First-principles data

At the hybrid DFT (HSE06) level, SrIrF6·2H2O (space group P21/c) shows a calculated minimum direct band gap of 2.20 eV.

According to hybrid DFT (HSE06), Cs2Np2S5 (space group Cmce) has a calculated minimum direct band gap of 0.84 eV.

At the hybrid DFT (HSE06) level, the calcium cerium neptunium nitride Ca3CeNp2N6 (space group C2/m) shows a calculated minimum direct band gap of 1.35 eV.

At the GW (G₀W₀@r2SCAN) level, Li2C2N8·2H2O (space group P-1) shows a calculated minimum direct band gap of 7.51 eV, a quasiparticle renormalization factor Z at the VBM of 0.81 and a quasiparticle weight at the conduction band minimum of 0.82.